DFT results

Cs2SnI6 in Fm-3m, electrons
functional: HSE06+SOC
maximum PF/τ at 300 K: 2.0 ×10¹⁰ W/(m K² s)
maximum PF/τ at 600 K: 5.5 ×10¹⁰ W/(m K² s)
maximum PF/τ at 900 K: 9.8 ×10¹⁰ W/(m K² s)

TaCoSi in Pnma
functional: HSE06+SOC
thermopower S (undoped, a direction, 300 K): 14 uV/K
thermopower S (undoped, a direction, 600 K): 10 uV/K
thermopower S (undoped, a direction, 900 K): -2 uV/K
thermoelectric power of the undoped crystal parallel to the b axis at 300 K: 8 uV/K
thermoelectric power of the undoped crystal parallel to the b axis at 600 K: 0 uV/K
thermoelectric power of the undoped crystal parallel to the b axis at 900 K: -7 uV/K

TaSe<sub>3</sub> in P2<sub>1</sub>/m
functional: r2SCAN+SOC
remark: The undoped crystal's own electrons and holes change the coefficient by 10 μV/K or more up to 10²⁰ per cm³ at 300 K, up to 10²¹ at 600 K and up to 10²¹ at 900 K, and the second set's often at heavier doping and lower temperature too. Those values hang on the overlap, and on giving electrons and holes the same relaxation time. r2SCAN can close a real gap. HSE06 gives these bands no gap
undoped σ/τ along the least conducting axis at 300 K: 6.0 ×10¹⁸ per Ω m s
undoped σ/τ along the least conducting axis at 600 K: 8.1 ×10¹⁸ per Ω m s
undoped σ/τ along the least conducting axis at 900 K: 9.3 ×10¹⁸ per Ω m s

LaAlTe<sub>2</sub> in Pm
functional: r2SCAN+rVV10
first moment of the normalized lanthanum partial phonon density of states: 111 cm^-1
first moment of the normalized aluminum partial phonon density of states: 211 cm^-1
first moment of the normalized tellurium partial phonon density of states: 102 cm^-1

MgPd<sub>2</sub> in Pnma
functional: r2SCAN
remark: without LO-TO splitting
highest Γ-point phonon frequency: 286 cm^-1

Cu3PO4 in I-42m, holes
functional: r2SCAN+SOC
remark: The undoped crystal's own electrons and holes change the coefficient by 10 μV/K or more up to 10²¹ per cm³ at 300 K, up to 10²¹ at 600 K and up to 10²¹ at 900 K, and the second set's often at heavier doping and lower temperature too. Those values, of which some even have their sign reversed, hang on the overlap, and on giving electrons and holes the same relaxation time. r2SCAN can close a real gap. HSE06 gives these bands a gap of 1.26 eV
maximum PF/τ at 300 K: 3.6 ×10¹⁰ W/(m K² s)
maximum PF/τ at 600 K: 0.46 ×10¹⁰ W/(m K² s)

MnP-type PdSi in Pnma
functional: r2SCAN
ω<sub>p</sub> (E ∥ a): 6.1 eV
ħω_p,b: 5.3 eV
plasma energy along the c axis: 4.9 eV

MgGa2S4 in C2/c
functional: r2SCAN
Fröhlich polaron constant α of conduction electrons: 0.877
polaron binding energy for electrons: 35 meV
effective mass of the electron polaron: 0.33 m₀
hole Fröhlich coupling constant: 2.87
polaron binding energy E<sub>p</sub> (holes): 118 meV
⟨ħω_LO⟩: 40 meV